Calculated properties

| Compound | Symmetry | Case | Functional | Remark | Result |
|---|---|---|---|---|---|
| cubic ordered Mg₀.₂₅Zn₀.₇₅Se | P4̄3m | Y_Zn center, ordered structure, atoms exchanged with the bulk elements | HSE06 | a hybrid suits this metal reservoir poorly; not checked against measurements | ΔH_f (E_F = E_VBM + E_g/2) -1.96 eV; most stable charge state with the Fermi level at midgap 1 e; E_form at the VBM (q = +1) -3.28 eV |
| intermediate in the aqueous cleavage of the Si-O bond of Si(OH)3-OB(OH)3⁻ (a cluster model of borosilicate glass) by OH⁻ with N(CH3)4⁺ | - | 3 further explicit waters, etchant at 1 mol/L, its parts already together, associative path; at this point: adduct | ωB97M-V/SMD//B3LYP-D4 | - | Si(central)–O(leaving) Wiberg index 0.71; IAO partial charge of the central Si 1.84 e; net atomic charge of the leaving O from IAO population analysis -0.91 e |
| wurtzite ZnO | P63mc | S on O's site next to S on O's site, charge +1, spin 1/2, about Cs symmetry, nucleus: Zn with 2 O at 1.89 Å and 2 S at 2.27 Å, 2.27 Å from the atom with the most spin | PBEsol on HSE06 geometries | this charge is never the stable one; the isotropic part lacks core polarization | a_iso(⁶⁷Zn) -9.40 MHz; axial component (A∥ − A_iso)/2 of the ⁶⁷Zn hyperfine tensor 2.49 MHz |
| short-circuited TiN(111)/ZrO₂(001)/TiN(111) capacitor with a polar Pca2_1 film and Ti-terminated electrodes | - | 8 cation planes thick, rock-salt TiN strained to fit the film, abrupt single-domain model, polarization counted from cubic fluorite, with 1/2 F added for each outermost cation at its top interface, polarized toward the top interface, at the interface that the polarization points away from | r²SCAN+rVV10 | not checked against measurements | areal density of contacts between oxygen in the film and titanium in the electrode 22.5 per nm²; shortest O(film)–Ti(electrode) distance 2.07 Å; mean separation of film O and electrode Ti atoms in contact across the interface 2.15 Å; areal density of contacts between zirconium in the film and titanium in the electrode 26.3 per nm²; shortest Zr(film)–Ti(electrode) distance 2.93 Å; mean separation of film Zr and electrode Ti atoms in contact across the interface 3.47 Å |
| freestanding (001)-oriented rutile TiO₂ (P42/mnm) film 10 cation layers thick | - | 2×2 supercell of 84 Å², on each face 4 O sites each replaced by 2 F | r²SCAN+rVV10 | not checked against measurements | σ_surf along the 9.17 Å cell vector (tension-positive convention) -1.46 N/m; transverse surface stress (90° to the 9.17 Å cell axis, tensile > 0) -0.99 N/m; absolute in-plane shear surface stress parallel to the 9.17 Å cell edge 0.07 N/m |
| AlN (aluminium nitride) | - | S_N center, charge 0, spin 1/2, about Cs symmetry, nucleus: Al with 4 N at 1.90 to 1.93 Å, 2.66 Å from the atom with the most spin, mean of 2 alike | r²SCAN on HSE06 geometries | the isotropic part lacks core polarization | ²⁷Al isotropic hyperfine coupling constant 13.3 MHz; ²⁷Al dipolar hyperfine coupling b (A_∥ = a_iso + 2b) 9.22 MHz |
| zincblende Si₀.₅Ge₀.₅ | - | Re_Si center, an ordered alloy, charge +1, spin 1, about Td symmetry, nucleus: Si with 4 Ge at 2.40 to 2.41 Å, 3.96 Å from the atom with the most spin, mean of 12 alike | r²SCAN on HSE06 geometries | - | spin density integrated over the atom's Voronoi cell 0.024 electrons |
| (1̄11)-oriented monoclinic HfO₂ with a hydroxylated surface holding 2.3 terminal OH, 2.3 bridged OH and 2.3 H₂O per square nanometre | - | surface Hf atom (bonded to 6 O, and to F of the adsorbate; 1.9 Å below the adsorbate-free surface's top heavy atom; one of 2 alike) beside reacted NF3 (split into FNO (with O from the slab, with no bond to the surface) and 2 × F (on Hf)), surface coverage 0.76 nm⁻² | r²SCAN+rVV10 | other products may be lower | shortest Hf–O bond 2.00 Å; d_max(Hf–O) 2.36 Å; substrate–adsorbate bond distance d(Hf–F) 1.98 Å |
| amorphous In-Zn oxide (In:Zn = 2:1) | - | In atom (bonded to 5 O; to 6 O without the defect; 2.77 Å from the defect) at an O vacancy (charge +2; the missing O was bonded to 4 In and 1 Zn; nearest metals Zn at 2.3 Å, In at 2.4 Å, In at 2.4 Å, In at 2.5 Å and In at 2.8 Å) | HSE06 on r²SCAN geometries | such values missed their lab check, which had only other elements; a learned potential made the glass; includes a lasting rearrangement of the glass | C_Q(¹¹⁵In) 275 MHz |
| amorphous In-Zn oxide (In:Zn = 5:1) | - | O atom (bonded to 4 In at 2.15 to 2.20 Å), defect-free, quenched sample 7 | r²SCAN with semicore states | such values missed their lab check; a learned potential made the glass; the sign means little, as η is near 1 | C_Q (e²qQ/h) of ¹⁷O 1.97 MHz |
| HfF₄(100) slab with one more HfF₄ unit | - | reaction Hf* + F* + HNMe2(g) → Hf(NMe2)* + HF(g) at the added Hf atom (originally bonded to 6 F), 1.52 nm² supercell | r²SCAN+rVV10 | not checked against measurements | ΔE of ligand uptake 0.77 eV |
| initially clean GaAs(110) with 4.4 adsorbed HBr molecules per nm² | - | removal of one surface atom as GaBr3(g), 1.35 nm² supercell | HSE06//r²SCAN+rVV10 | not checked against measurements; an upper bound | E_removal (easiest site found, any ligands from the surface) 2.97 eV |
| amorphous Ga-Zn oxide (Ga:Zn = 1:5) | - | Zn atom (with a share of the trapped electrons; neighbours O at 1.97, 1.98 and 2.12 Å; nearest metal Zn at 2.49 Å; 1.86 Å from the defect) at an O vacancy (charge 0; the missing O was bonded to 1 Ga and 3 Zn; nearest metals Zn at 1.4 Å, Zn at 1.8 Å, Zn at 1.9 Å, Ga at 3.0 Å and Zn at 3.4 Å) | HSE06 on r²SCAN geometries | such values missed their lab check; a learned potential made the glass; includes a lasting rearrangement of the glass | electric quadrupole interaction constant C_Q(⁶⁷Zn) 18.6 MHz; electric-field-gradient (EFG) asymmetry η 0.77 |
| luzonite Ga3AlAs4 | P-43m | Ru on Ga's site, an ordered alloy | r2SCAN | - | shortest Ru–As separation, defect charge +1 2.38 Å; off-centre displacement of the Ru atom at charge +1 0.01 Å; shortest Ru–As separation, defect charge 0 2.40 Å; off-centre displacement of the Ru atom at charge 0 0.11 Å; shortest Ru–As separation, defect charge -2 2.42 Å; off-centre displacement of the Ru atom at charge -2 0.01 Å |
| wurtzite AlN with Y on 8.33% of the cation sites, with the dopants filling adjacent basal planes in turn | - | stress-free, Al44Y4N48 cell, uniform polarization reversal through the layered hexagonal structure | r²SCAN+rVV10 | - | volume per cation site (TS) 20.73 Å^3; transition-state c/a ratio 1.278; theoretical band gap (at the transition state) 3.10 eV |
| O/Ir(111) at θ = 1/4 ML, fcc hollow sites, (2×2) | - | band of the bend of CH bonded to two C and Ru (mixed with the bend of OH bonded to two Ir; the 7th highest in wavenumber of 7 such; one mode per cell) at the reacting site after the step RuCp2 → C10H9Ru* + H* (RuCp2 dissociates at a C-H bond of a ring), 1.0 nm² surface cell | PBEsol | not checked against measurements; the product may have lower forms | I_IR per cell (E ⊥ surface) 1.9 km/mol |
| a bilayer of SnSSe (S-Sn-Se from the bottom) midway between AbC AbC and AbC BcA stacking | - | sites lettered from the bottom, anions in capitals | optB86b-vdW | not checked against measurements; sensitive to the choice of valence shells | ΔE relative to AbC AbC stacking 29.81 meV per unit cell; van der Waals gap (distance between facing atomic planes) 3.132 Å |
| one He atom on defective freestanding ML 1H-WSe₂ (single Se vacancy in the top plane) | - | at the top-side physisorption well | r²SCAN+rVV10 | - | z − z_mid (height above the sheet's mid-plane) 4.10 Å; distance to the centre of the defect measured parallel to the sheet 0.11 Å; net atomic charge of He from Bader analysis -0.01 e; minimum interatomic distance d_min between guest helium and the sheet's selenium 3.86 Å; minimum interatomic distance d_min between guest helium and the sheet's tungsten 4.39 Å; largest shift in position of a sheet atom 0.00 Å |
| Si (elemental silicon) | - | Niᵢ-Ga_Si associate, charge 0, spin 1/2, about Cs symmetry, nucleus: Si with 4 Si at 2.34 to 2.46 Å and 1 Ni at 2.36 Å, 2.36 Å from the atom with the most spin, mean of 2 alike | HSE06 | the isotropic part lacks core polarization | ²⁹Si HFC A_xx (principal value of smallest magnitude) 13.7 MHz; intermediate-magnitude principal value of the ²⁹Si hyperfine tensor 15.4 MHz; largest-magnitude principal value of the ²⁹Si hyperfine tensor 18.6 MHz |
| SiO₂(101) (α-cristobalite, 4.9 single silanols/nm²) | - | reaction O-Si(OMe)3* + H2O → O-Si(OH)(OMe)2* + MeOH (co-reactant's ligand exchange; following O-H* + Si(OMe)4 → O-Si(OMe)3* + MeOH; the grafted Si is bonded to one O of the surface), cell area 1.63 nm² | transition-state theory on rev-vdW-DF2//r²SCAN+rVV10 | r2SCAN+rVV10 missed its lab check on barriers; a higher saddle may lie on the way | base-10 log of the elementary-step rate constant, in s⁻¹, from the adsorbed initial state at 300 °C 1.7; base-10 log of the elementary-step rate constant, in s⁻¹, from the adsorbed initial state at 400 °C 3.0 |
| aqueous reaction of H₃PO₄ with SiF₃–NHSi(NH₂)₃ (a molecular model of silicon nitride) to cleave the Si–N linkage | - | 3 additional explicit water molecules, 1 M etchant, associative mechanism | ωB97M-V/SMD//B3LYP-D4 | this method missed its lab check | electronic energy of the reactant complex relative to the isolated reactants -71.9 kJ mol⁻¹; TS1 electronic energy relative to the free reactants (Si-O bond forms) -73.4 kJ mol⁻¹; relative electronic energy of the first intermediate (adduct, separated reactants = 0) -120.0 kJ mol⁻¹; electronic energy ΔE of the second TS (transfer of 2 H) measured from the separated reactants -76.5 kJ mol⁻¹; electronic energy ΔE of intermediate 2 (adduct) referenced to the free reactants -111.9 kJ mol⁻¹; third-step (Si–N bond scission) transition-state electronic energy relative to the reactants at infinite separation -90.9 kJ mol⁻¹ |
| GaSb (F-43m) at a substitutional Be doping level of 2.7×10²⁰ cm⁻³ (Ga-site dopant fraction x = 1.56%) | - | periodically repeated neutral impurity, at the pure host's r2SCAN+rVV10 lattice constants, SOC not included | TASK on r²SCAN geometries | not checked against measurements | valence band maximum relative to the Fermi level 0.174 eV; Fermi level position below the conduction band minimum 1.082 eV |
| amorphous multicomponent oxide with In, Ga and Zn cations in a mole ratio of 1:4:1 | - | O atom (neighbours Zn at 1.95 Å (which has 5 O), Zn at 1.97 Å (4 O), Zn at 2.09 Å (4 O), In at 2.12 Å (5 O)), sample 4, generated by quenching, no defect introduced, smeared by 1 eV, energy axis anchored to the peak position measured for ZnO | r²SCAN with half a core hole | not checked against measurements; a learned potential made the glass | cross section at the 1st of 3 maxima in the O K-edge NEXAFS spectrum 1.03 Mb; O K-edge absorption cross section at the 2nd of 3 peaks 0.99 Mb; O K-edge NEXAFS cross section at the 3rd of 3 maxima 0.65 Mb |
| amorphous SiO2 on β-Ga2O3(-201) | - | O atom (bonded to 3 Si at 1.77 to 1.79 Å; 4.8 Å from the defect's centre; 4.2 Å into the amorphous SiO2 from the interface) at an O vacancy (charge +2; 1.3 Å into the amorphous SiO2 from the interface) in a stack | PBEsol ΔSCF on HSE06 geometries | atoms' shifts narrowly missed their lab check; one small model of the interface; includes a wider rearrangement of the stack; atoms move off their sites; includes this model's interface dipole | ΔBE of the O 1s level relative to the mean β-Ga₂O₃ line without the defect 3.89 eV; initial-state part of the O 1s shift (relative to the mean line inside the β-Ga2O3 without the defect) 2.75 eV; final-state (screening) part of the O 1s shift (relative to the mean line inside the β-Ga2O3 without the defect) 1.14 eV |
| amorphous ternary oxide containing indium and zinc in a mole ratio of 1 to 5 | - | In atom (bonded to 6 O at 2.06 to 2.31 Å), quenched sample no. 3, free of defects | r²SCAN with semicore states | such values missed their lab check, which had only other elements; a learned potential made the glass | C_Q(¹¹⁵In) -268 MHz |
| InP (indium(III) phosphide) | - | Naᵢ center, [defect] = 1×10²⁰ cm⁻³, q = +1, ignoring scattering from mobile carriers | r²SCAN + T-matrix and Boltzmann transport | this method missed its lab check on dopants that give free carriers; the defect's scattering is probably a little low | κ_lat(200 K) 49.7 W/(m·K); κ_lat(400 K) 26.4 W/(m·K); κ_lat(600 K) 17.3 W/(m·K) |
| Si3N4 on the polar faces of GaN | - | N vacancy (charge +3; 3.7 Å into the amorphous Si3N4 from the interface at the Ga face (0001) of GaN; nearest its centre are N at 1.5 Å, H at 1.6 Å and Si at 2.1 Å) in a stack | PBEsol on HSE06 geometries | atoms' shifts narrowly missed their lab check; one small model of the interface; includes a wider rearrangement of the stack; a bond of the stack has broken; a lower structure may be missing | initial-state Si 2p BE shift due to the defect for the atom with the lower of 2 distinct values 3.2 Å from its center 0.45 eV; defect-induced chemical shift of the silicon 2p binding energy (initial state, one atom, higher-valued of 2 environments at 3.2 Å from the defect centre) 1.14 eV; defect-induced Si 2p BE shift in the initial-state approximation (one atom, 3.3 Å from the defect center) 1.16 eV; defect-induced N 1s BE shift in the initial-state approximation (one atom, 3.3 Å from the defect center) 0.77 eV |
| aqueous cleavage of the Ge-O bond of Ge(GeH3)3-OGeH3 (a cluster model of germanium's native oxide) by F⁻ | - | 3 additional explicit water molecules, 1 M etchant, associative mechanism | ωB97M-V/C-PCM//B3LYP-D4 | this method missed its lab check; no saddle was found, so a constrained structure stands in for it | free energy of the Ge–F bond-forming transition state TS1 relative to the isolated reactants at 25 °C 75.8 kJ mol⁻¹; relative free energy of TS2 at 25 °C (Ge-O cleavage, separated reactants taken as zero) 84.1 kJ mol⁻¹ |
| cleavage of CH₂NH* into CHNH* and H* on the Al/Cu-terminated (101) surface of θ-phase CuAl₂ | - | - | harmonic transition-state theory on rev-vdW-DF2 | this method missed its lab check on barriers | log10 k_f(200 °C) in s⁻¹ 3.0; log10 k_f(300 °C) in s⁻¹ 4.9; log10 k_f(400 °C) in s⁻¹ 6.2; log₁₀(k_−1/s⁻¹), reverse step, per site with θ = 1 for each reacting adsorbate, T = 300 °C 7.1; log10 of the reaction probability per incident gas molecule at 300 °C 0.0 |
| MeOH adsorbed on bare β-Si3N4(10-10) | - | not dissociated, surface concentration 0.76E14 cm-2 | RPBE-D3//r²SCAN+rVV10 | not checked against measurements | electronic adsorption energy ΔE_ads, exothermic negative -1.58 eV |
| CH₃CHO on η2-CuAl(001), Al/Cu termination, axes chosen so that b < c < a | - | - | r²SCAN+rVV10//rev-vdW-DF2 | the same calculation in rev-vdW-DF2 missed its lab check on binding energies | ΔG of adsorption at 200 °C and a pressure of 10 Pa, harmonic adsorbate model -0.62 eV; ΔG of adsorption at 300 °C and a pressure of 10 Pa, harmonic adsorbate model -0.35 eV; ΔG of adsorption at 400 °C and a pressure of 10 Pa, harmonic adsorbate model -0.08 eV |
| amorphous AlOF (a-AlOF) | - | ligand transfer F* + AlCl(CH3)2 → Cl* + AlF(CH3)2, which hands Cl to a top Al atom (originally bonded to 4 F and 2 O), 1.39 nm² supercell | HSE06-D3(BJ)//r²SCAN+rVV10 | r2SCAN+rVV10 missed its lab check on barriers; a higher saddle may lie on the way; a lower path may exist; a more strongly bound state lies off this path; one site of one small amorphous model; the barrier may be largely the molecule's release from another site; the starting site has a lower form | largest cumulative energy rise from any state to a later one on the reaction and desorption pathway 2.17 eV |